cadmium hafnate (CdHfO3) [Cmcm, orthorhombic], on the lattice of CaHfO3
functional: MACE-MPA-0 (machine-learned potential)
softest optical mode frequency at q = 0 (negative if unstable): 44.99 cm⁻¹

MgZnO2 [P63mc, hexagonal], at 9 GPa
functional: DFT (PBEsol)
softest optical mode frequency at q = 0 (negative if unstable): 68.63 cm⁻¹
direction-averaged lattice contribution to the thermal conductivity at 300 K: 34.69 W m-1 K-1
phonon thermal conductivity perpendicular to the c-axis at 300 K: 40.25 W m-1 K-1
lattice thermal conductivity κL along c at 300 K: 23.57 W m-1 K-1
isotopically pure lattice thermal conductivity κ_pure at 300 K, averaged over x, y and z: 37.95 W m-1 K-1

BaScAgSe3 [Cmcm], on the lattice of BaYAgSe3
functional: hybrid DFT (HSE06)
softest optical mode frequency at q = 0 (negative if unstable): 26.13 cm⁻¹

YSc2GaN4 [Pm], on the lattice of YIn2GaN4
functional: DFT (PBEsol)
softest optical mode frequency at q = 0 (negative if unstable): 110.8 cm⁻¹

MgZr3N [Pm-3m, cubic]
functional: DFT (r2SCAN)
softest optical mode frequency at q = 0 (negative if unstable): 164.8 cm⁻¹

TiAg3 [P63/mmc, hexagonal], +1% biaxial strain in the (0001) plane
functional: DFT (r2SCAN)
remark: doubtful
softest optical mode frequency at q = 0 (negative if unstable): -159.6 cm⁻¹

AgAuS [P21/m, monoclinic], -2% biaxial strain in the (100) plane
functional: SevenNet-l3i5+D3(BJ) (machine-learned potential)
softest optical mode frequency at q = 0 (negative if unstable): 17.68 cm⁻¹

Hf2Ge [I4/mcm, tetragonal], +1% uniaxial strain along [110]
functional: DFT (r2SCAN)
softest optical mode frequency at q = 0 (negative if unstable): 90.81 cm⁻¹

Sn3TeSe5 [R3], +1.5% biaxial strain in the (0001) plane
functional: rVV10
softest optical mode frequency at q = 0 (negative if unstable): 49.37 cm⁻¹

Nb2Fe [P-3m1, trigonal]
functional: DFT (r2SCAN)
remark: doubtful: a missing or small moment may come from starting with too little spin, or none
softest optical mode frequency at q = 0 (negative if unstable): 176.8 cm⁻¹

Ag2Bi2O2SSe [P4mm, tetragonal]
functional: r2SCAN+rVV10
remark: doubtful
softest optical mode frequency at q = 0 (negative if unstable): 33.71 cm⁻¹

RbCaH2F [P4/mmm, tetragonal]
functional: PET-MAD-S 1.6 (machine-learned potential)
softest optical mode frequency at q = 0 (negative if unstable): 72.50 cm⁻¹